formula	symmetry	system	functional	remark	result	measured
BaO4Ru	No. 141	-	PBEsol+DMFT	-	largest long-lived d-shell local moment in the paramagnetic state 1.270 μB; largest instantaneous d-shell moment m_inst 1.949 μB	-
SiGe3	P3m1	+3% biaxial strain in the (0001) plane	r²SCAN	-	strain energy 21.78 meV per atom; mean biaxial stress (tension positive) 5.114 GPa	-
Cd4S2SeSn4Te5	No. 10	-	PBEsol	-	enthalpy of formation -0.32 eV/atom	-
C2H9N4O4Sb	No. 9	-	rVV10	-	volume per atom 9.6 Å^3/atom	-
Cu2MnAlO4	P-3m1	-	MS-PBEl	-	net magnetic moment μ 0.50 μB per atom	-
C2P2Ti3V	No. 164	uniaxial strain ε = +1.2% along [0001]	r²SCAN-L	-	calculated Eg 0.00 eV	-
Ag2B2S3Se	No. 5	C2 atomic arrangement with 54% mixed pairs	PBEsol	doubtful: a label or description may not fit the structure that was computed	energy measured from that of the C2 ordering with an unlike-pair fraction of 46% 0.011 meV per atom	-
L12 Pt3V	-	+1% (001) biaxial strain	r²SCAN-L	-	electronic density of states near the Fermi level (within about 0.2 eV) 1.085 states/eV per atom; degree of spin polarisation around EF 66.70 %; largest local magnetic moment (spin contribution) 1.559 μB; strain energy 2.016 meV per atom; mean biaxial stress (tension positive) 3.010 GPa	unstrained Pt3V (phase not stated): ordered moment = 1 μB (for V, 1.7 K, atomically ordered)